Ga6Se5S, Bi substituting for Se (site 4 of 5) in a sheet, 1 in 15 by DFT (LDA) (remark: doubtful) => work function φ 5.80 eV
(110) MgSc₂Ir surface in P4/mmm, tetragonal, 13.2 Å thin film by hybrid DFT (HSE06) => work function φ 3.58 eV
(110) Cu₃AsTe₄ surface in Pmn2₁, orthorhombic, 10.9 Å thin film by DFT (PBEsol) => work function φ 5.10 eV
PtPdNi₂, (11-20) film, ~8 Å thick, outermost Pd replaced by Fe by DFT (r2SCAN) => work function φ 4.39 eV
(112̄0) Hf₂VCN₂ surface in P3m1, trigonal, 9.4 Å thin film by DFT (PBEsol) => work function φ 3.34 eV
(101̄0) La₂Rh₃Ge surface in P6₃/mmc, hexagonal, 14.6 Å thin film by rev-vdW-DF2 => work function φ 3.16 eV
CuZn2Al, (100) film, about 9 Å thick (on the ordered crystal's own axes), with In for the outermost Al by DFT (PBEsol) => work function φ 4.27 eV
InSb, (110) film, ~8 Å thick, outermost Sb replaced by As by DFT (PBEsol) => work function φ 4.71 eV
TaRu3Ge2 in P4/mmm, (101) surface, 11.4 Å film by DFT (r2SCAN) => work function φ 4.60 eV
MgLu2Ge2 in P4/mbm, (100) surface, 10.6 Å film by DFT (r2SCAN) => work function φ 3.13 eV
(112̄0) Sc₄RhAu₂Ag surface in R3̄m, rhombohedral, 7.1 Å thin film by hybrid DFT (HSE06) => work function φ 3.59 eV
MgYAl, (10-10) film, ~9 Å thick, outermost Y replaced by Sc by hybrid DFT (HSE06) => work function φ 3.92 eV
(001) FeCo₅Ga₆ surface in Immm, orthorhombic, 18.1 Å thin film by hybrid DFT (HSE06) => work function φ 4.69 eV
MnGeTe₃ in R3̄, rhombohedral, sheet, 2-layer stack by HSE12 (remark: doubtful: this k-mesh is coarse for a metal) => work function φ 5.44 eV
Ta3AsP2 in P-6m2, (11-20) surface, 8.3 Å film by DFT (r2SCAN) => work function φ 4.31 eV
(010) Ti₄MoBi surface in C2/m, monoclinic, 5.1 Å thin film by DFT (r2SCAN) => work function φ 3.49 eV